## rubidium beryllium borate fluoride (R-3c)
r²SCAN shifted to the HSE06 gap results
ordinary index no at 589 nm (E ⊥ c): 1.49
index of refraction along c at a wavelength of 589 nm: 1.45

## HgNpVI6 (P312)
r²SCAN+U+rVV10 shifted to the HSE06 gap results
ordinary index no at 589 nm (E ⊥ c): 2.19
index of refraction along c at a wavelength of 589 nm: 2.17

## Hg3PI3 (Pm)
r²SCAN+rVV10 shifted to the HSE06 gap results
refractive index at 589 nm in a direction 31° from the a axis: 2.97
n at 589 nm along the indicatrix axis 21° from the crystallographic c axis: 3.06
refractive index along the b axis at 589 nm: 3.13

## Bi2SnS4 (R-3m)
r²SCAN+rVV10 shifted to the HSE06 gap results
ordinary index no at 589 nm (E ⊥ c): 4.93
index of refraction along c at a wavelength of 589 nm: 4.16